First-principles data

Formula & Symmetry & System & Method & Remark & Result \\
\hline
MgGa2Te2Se2 & C2 & - & r²SCAN+rVV10 and r²SCAN & - & Fröhlich polaron coupling constant for holes 0.722; polaron binding energy for holes 21 meV; hole-polaron mass m_pol 0.44 m_e; ⟨ħω_LO⟩ 29 meV \\
CrSbSe3 & Pnma & - & r²SCAN+rVV10 & without LO-TO splitting & highest phonon wavenumber at q = 0 (without LO–TO splitting) 281 cm^-1 \\
InPS4 & I-4 & - & r²SCAN & signs depend on the cell's orientation & e14 component of the piezoelectric stress tensor -0.03 C/m²; e15 component of the piezoelectric stress tensor -0.03 C/m²; e31 component of the piezoelectric stress tensor -0.22 C/m²; e36 component of the piezoelectric stress tensor -0.22 C/m² \\
CrNbO4 & C2/m & - & r²SCAN+U & - & isochoric specific heat capacity (298 K) 0.519 J g⁻¹ K⁻¹ \\
La2MgGeO6 & R-3 & - & r²SCAN & - & centroid of the La-projected phonon DOS 130 cm^-1; centroid of the Mg-projected phonon DOS 366 cm^-1; centroid of the Ge-projected phonon DOS 291 cm^-1; centroid of the O-projected phonon DOS 416 cm^-1 \\
ordered Hg0.5Zn0.5Te & Cm & - & r²SCAN + SOC & The undoped crystal's own electrons and holes change the coefficient by 10 μV/K or more up to 10¹⁸ per cm³ at 600 K and up to 10¹⁹ at 900 K, and the second set's often at heavier doping and lower temperature too. Those values, of which some even have their sign reversed, hang on the gap, and on giving electrons and holes the same relaxation time. r2SCAN usually makes a gap too narrow. HSE06 gives these bands a gap of 0.72 eV & intrinsic conductivity per unit relaxation time (σ/τ) along the best-conducting principal axis at T = 300 K 0.0019 ×10¹⁸ per Ω m s; intrinsic conductivity per unit relaxation time (σ/τ) along the best-conducting principal axis at T = 600 K 0.11 ×10¹⁸ per Ω m s; intrinsic conductivity per unit relaxation time (σ/τ) along the best-conducting principal axis at T = 900 K 0.52 ×10¹⁸ per Ω m s; electrical conductivity divided by relaxation time (undoped, second-best conducting axis, 300 K) 0.0016 ×10¹⁸ per Ω m s; electrical conductivity divided by relaxation time (undoped, second-best conducting axis, 600 K) 0.10 ×10¹⁸ per Ω m s; electrical conductivity divided by relaxation time (undoped, second-best conducting axis, 900 K) 0.48 ×10¹⁸ per Ω m s \\
post-aragonite SrCO3 & - & conduction electrons & HSE06 + SOC & - & Seebeck coefficient (1e+18 cm⁻³ doping, 900 K) -871 μV K⁻¹; Seebeck coefficient (1e+19 cm⁻³ doping, 900 K) -673 μV K⁻¹; Seebeck coefficient (1e+20 cm⁻³ doping, 900 K) -474 μV K⁻¹; Seebeck coefficient (1e+21 cm⁻³ doping, 900 K) -275 μV K⁻¹ \\
FeCrTeO6 & P42nm & - & HSE06 & - & electronic part of the relative permittivity (εel) 4.78; real part of the refractive index 2.19; linear birefringence 0.161; R (below Eg) 0.139; αel 12.7 Å³ per formula unit \\
Sr2CuO2(CO3) & I4/m & - & r²SCAN and HSE06 & - & wavenumber ν̃ of the most intense IR line 1492 cm^-1; intensity of the strongest infrared line 1878 km/mol; IR intensity summed over all modes 6139 km/mol; largest ωLO among the polar modes 1580 cm^-1 \\
Sr(NH2)2 & I41/amd & p-type conduction & r²SCAN + SOC & - & Seebeck coefficient (1e+18 cm⁻³ doping, 900 K) 821 μV K⁻¹; Seebeck coefficient (1e+19 cm⁻³ doping, 900 K) 623 μV K⁻¹; Seebeck coefficient (1e+20 cm⁻³ doping, 900 K) 424 μV K⁻¹; Seebeck coefficient (1e+21 cm⁻³ doping, 900 K) 225 μV K⁻¹ \\
CdBeSe2 & Pna21 & - & r²SCAN & signs depend on the cell's orientation & linear electro-optic coefficient r33 2.21 pm/V; linear electro-optic coefficient r23 -1.41 pm/V; linear electro-optic coefficient r42 -1.11 pm/V; linear electro-optic coefficient r51 -0.84 pm/V; linear electro-optic coefficient r13 -0.58 pm/V \\
La3AsO3 & C2/m & - & r²SCAN & - & rms vibrational amplitude of O in the a direction at 298 K 0.100 Å; rms displacement of O along the b axis at 298 K 0.088 Å; rms displacement of O along c at 298 K 0.102 Å \\
AlGeTe & R-3m & p-type conduction & HSE06 + SOC & - & Seebeck coefficient (1e+18 cm⁻³ doping, 900 K) 538 μV K⁻¹; Seebeck coefficient (1e+19 cm⁻³ doping, 900 K) 342 μV K⁻¹; Seebeck coefficient (1e+20 cm⁻³ doping, 900 K) 163 μV K⁻¹ \\
Sr2MgWN4 & Pmmn & p-type conduction & HSE06 + SOC & - & Seebeck coefficient (1e+18 cm⁻³ doping, 300 K) 618 μV K⁻¹; Seebeck coefficient (1e+19 cm⁻³ doping, 300 K) 423 μV K⁻¹; Seebeck coefficient (1e+20 cm⁻³ doping, 300 K) 246 μV K⁻¹; Seebeck coefficient (1e+21 cm⁻³ doping, 300 K) 112 μV K⁻¹ \\
Al4GeO8 & C2/m & holes & r²SCAN + SOC & The holes are so heavy that they may hop rather than move in bands, which the calculation assumes & Seebeck coefficient (1e+18 cm⁻³ doping, 600 K) 769 μV K⁻¹; Seebeck coefficient (1e+19 cm⁻³ doping, 600 K) 571 μV K⁻¹; Seebeck coefficient (1e+20 cm⁻³ doping, 600 K) 373 μV K⁻¹; Seebeck coefficient (1e+21 cm⁻³ doping, 600 K) 174 μV K⁻¹ \\
LiAuF6 & R-3 & - & r²SCAN & - & 1D u_rms(Li) at 298 K 0.144 Å; 1D u_rms(Au) at 298 K 0.101 Å; 1D u_rms(F) at 298 K 0.135 Å \\
cubic Laves phase EuIr2 & - & - & PBEsol & - & electron-phonon resistivity at 300 K 63.0 uOhm cm \\
Mg3MoN4 & C2/m & at 600 K & r²SCAN & - & median mean free path of heat carriers 40 nm; median heat-carrier speed 4.2 km/s; median lifetime of the phonons responsible for heat conduction 8.6 ps \\
ordered ZnSn0.5Si0.5P2 & I-4 & 600 K & r²SCAN & - & median mean free path of heat carriers 210 nm; median heat-carrier speed 3.2 km/s; median lifetime of the phonons responsible for heat conduction 73 ps \\
RbFeSe2 & C2/c & 300 K & r²SCAN+rVV10 & - & cubic force at classical thermal amplitudes (% of harmonic) 23; percentage share of four-phonon interactions in the scattering of heat-conducting phonons 16; 100 × κC/(κP + κC) 7 \\
Be4Si2O7(OH)2 & Cmc21 & holes & r²SCAN + SOC & - & Seebeck coefficient (1e+18 cm⁻³ doping, 300 K) 740 μV K⁻¹; Seebeck coefficient (1e+19 cm⁻³ doping, 300 K) 542 μV K⁻¹; Seebeck coefficient (1e+20 cm⁻³ doping, 300 K) 343 μV K⁻¹; Seebeck coefficient (1e+21 cm⁻³ doping, 300 K) 146 μV K⁻¹ \\
NaMgH3 & Pnma & - & r²SCAN & - & rms vibrational amplitude of Na in the a direction at 298 K 0.144 Å; rms displacement of Na along the b axis at 298 K 0.143 Å; rms displacement of Na along c at 298 K 0.136 Å; rms vibrational amplitude of Mg in the a direction at 298 K 0.097 Å; rms displacement of Mg along the b axis at 298 K 0.096 Å; rms displacement of Mg along c at 298 K 0.097 Å \\
MnPt2 & I41/amd & - & r²SCAN & - & centroid of the Mn-projected phonon DOS 189 cm^-1; centroid of the Pt-projected phonon DOS 120 cm^-1 \\
K2PbCr2O8 & R-3m & - & r²SCAN & - & E_form -1.99 eV atom⁻¹ \\
RbBiO2 & C2/c & - & HSE06 & - & electronic part of the relative permittivity (εel) 3.57; real part of the refractive index 1.89; linear birefringence 0.294; R (below Eg) 0.095; αel 9.40 Å³ per formula unit \\
Ge4Se3S & P-1 & S 2p3/2 core level & HSE06 & - & core-electron binding energy (CEBE) measured from the VB top 161.13 eV \\
Cs4Fe3F10 & Cmce & - & r²SCAN+U & has imaginary modes & maximum imaginary frequency in the phonon spectrum (given as negative) -261 cm^-1; largest phonon frequency in the Brillouin zone 490 cm^-1; zone-center wavenumber νLO of the highest longitudinal mode 490 cm^-1 \\
AgCd2GaSe2S2 & Cm & - & r²SCAN+rVV10 and r²SCAN & - & average ion-clamped dielectric constant 6.95 \\
Li7NbO6 & R3 & electrons & r²SCAN + SOC & The electrons are so heavy that they may hop rather than move in bands, which the calculation assumes & Seebeck coefficient (1e+18 cm⁻³ doping, 300 K) -776 μV K⁻¹; Seebeck coefficient (1e+19 cm⁻³ doping, 300 K) -577 μV K⁻¹; Seebeck coefficient (1e+20 cm⁻³ doping, 300 K) -380 μV K⁻¹; Seebeck coefficient (1e+21 cm⁻³ doping, 300 K) -190 μV K⁻¹ \\
γ-MoNi3 & - & - & r²SCAN & - & energy of the highest-frequency phonon mode 36 meV \\
M'-type TmTaO4 & - & 600 K & r²SCAN & - & phonon thermal conductivity along the a axis 3.7 W m⁻¹ K⁻¹; b-axis lattice thermal conductivity 2.3 W m⁻¹ K⁻¹; lattice thermal conductivity along the c axis 3.6 W m⁻¹ K⁻¹ \\
Li2ZnGeO4 & Pc & - & r²SCAN & signs depend on the cell's orientation & electronic contribution to the electro-optic coefficient r11 -0.50 pm/V; electronic contribution to the electro-optic coefficient r31 0.22 pm/V; electronic contribution to the electro-optic coefficient r53 0.21 pm/V; electronic contribution to the electro-optic coefficient r21 0.01 pm/V; electronic contribution to the electro-optic coefficient r62 0.01 pm/V; electronic contribution to the electro-optic coefficient r13 -0.14 pm/V \\